DFT results

the gas-phase dissociative ionization e⁻ + CrO2H(OiPr) → CrO2(OiPr)⁺ (rearranged) + H + 2 e⁻ was studied in PBE0-D3(BJ)//ωB97X-D3(BJ) (remark: not checked against measurements), where its thermochemical reaction threshold ΔE(0 K) equals 10.40 eV. Ba-doped polar orthorhombic HfO2 (Pca2₁) with Ba on 3.12% of cation sites and charge-compensating vacancies on 1.56% of O sites ((001) film under -1% biaxial strain, one quasirandom Hf31BaO63 supercell, lowest of the unconstrained polarization-reversal paths found, 32 f.u. reversed) was studied in PBEsol (remark: not checked against measurements; the path passes a structure below both polar states), where its barrier height for polarization switching equals 32.0 meV per formula unit. the gas-phase reaction SbH2(OiPr) → SbH2(OH) + propene was studied in PBE0-D3(BJ) (remark: not checked against measurements), where its one-step enthalpic barrier at 298 K equals 239.3 kJ mol⁻¹ and its single-step entropy of activation, ΔS‡, at 298 K and 1 bar equals 9 J/(mol K). Within LDA, bilayer SnSe2 (antiparallel, midway between AbC AcB and AbC BaC) (biaxially strained by -2%, stacking written from the bottom layer up, anion sites capitalized) (remark: not checked against measurements) is found to have an energy difference relative to the AbC AcB stacking configuration of 26.00 meV per unit cell and a vdW gap d_vdW (atomic plane to atomic plane) of 2.968 Å. Within scalar-relativistic r²SCAN, a two-atom system of uncharged Zn and Kr in free space (lowest unrestricted SCF solution located) is found to have a spin-squared expectation value ⟨S²⟩ at 1.2 Å of 0.00, a spin-squared expectation value ⟨S²⟩ at 1.3 Å of 0.00, a spin-squared expectation value ⟨S²⟩ at 1.4 Å of 0.00, a spin-squared expectation value ⟨S²⟩ at 1.5 Å of 0.00, a spin-squared expectation value ⟨S²⟩ at 1.6 Å of 0.00 and a spin-squared expectation value ⟨S²⟩ at 1.8 Å of 0.00. the SiHCl3 + HCOOH → SiHCl2OCHO + HCl TS (protolysis, gas phase) (singlet reaction channel) was studied in ωB97X-D3(BJ), where its imaginary frequency magnitude equals 99 cm^-1 and its Hirshfeld partial charge summed over the first reactant's atoms equals -0.26 e. Within r²SCAN-D4//ωB97X-D3(BJ), the gas-phase dissociative electron attachment e⁻ + HfCpF3 → HfF3 + Cp⁻ (remark: not checked against measurements) is found to have a thermochemical reaction threshold ΔE(0 K) of 2.51 eV. Within r²SCAN+rVV10, polar orthorhombic (Pca21) Hf0.5Zr0.5O2 with Gd on 6.25% of the cation sites and compensating vacancies on 1.56% of the O sites ((001) film at 0% biaxial strain, one quasi-random Hf15Zr15Gd2O63 cell, uniform polarization reversal through the tetragonal structure) (remark: 4f levels left out) is found to have an average volume per cation in the transition-state structure of 33.97 Å3 and a calculated E_gap (at the transition state) of 4.14 eV. The reaction [CH3O3S]* + HfCp(NMe2)3 → NMe2* + [CH3O3S]Hf(C5H5)(NMe2)2* (HfCp(NMe2)3 = (cyclopentadienyl)tris(dimethylamido)hafnium) at a full inhibitor layer of methanesulfonic acid (bound by MeSO3H → CH3SO3* + ½ H2; 5.7 per nm²) on Ru(0001) (clean surface) (supercell area 1.57 nm², p_gas = 10 Pa) was studied in transition-state theory on rev-vdW-DF2//r²SCAN+rVV10 (remark: not checked against measurements; from a constrained structure, not a true saddle; its electronic state is in doubt; the final products' energy is unknown; with estimated vibrations), where its common logarithm of the net per-site reaction rate in s⁻¹ at 150 °C, competition from other reactions ignored equals -78.1, its common logarithm of the net per-site reaction rate in s⁻¹ at 250 °C, competition from other reactions ignored equals -64.5 and its common logarithm of the net per-site reaction rate in s⁻¹ at 350 °C, competition from other reactions ignored equals -55.3. An In atom (bonded to 4 O at 2.01 to 2.12 Å) in amorphous InGaZnO4 (cooled at 3 K/ps) (defect-free, quenched sample 2) was studied in LAK on r²SCAN geometries (remark: such values missed their lab check, which had only other elements; a learned potential made the glass), where its ¹¹⁵In quadrupolar coupling constant C_Q equals -293 MHz. One F atom captured by the Sc monovacancy in Al3Sc (Pm-3m) was studied in PBEsol on rescaled r²SCAN geometries (remark: not checked against measurements), where its log10 of the vacancy concentration per host atom required to trap 50% of the F at 100 °C equals -13.1, its log10 of the vacancy concentration per host atom required to trap 50% of the F at 400 °C equals -7.5 and its log10 of the vacancy concentration per host atom required to trap 50% of the F at 800 °C equals -4.8. a two-atom system of uncharged Zn and Ge in free space (lowest unrestricted SCF solution located) was studied in scalar-relativistic r²SCAN, where its spin-squared expectation value ⟨S²⟩ at 1.2 Å equals 2.01, its spin-squared expectation value ⟨S²⟩ at 1.3 Å equals 2.01, its spin-squared expectation value ⟨S²⟩ at 1.4 Å equals 2.01, its spin-squared expectation value ⟨S²⟩ at 1.5 Å equals 2.01, its spin-squared expectation value ⟨S²⟩ at 1.6 Å equals 2.01 and its spin-squared expectation value ⟨S²⟩ at 1.8 Å equals 2.01.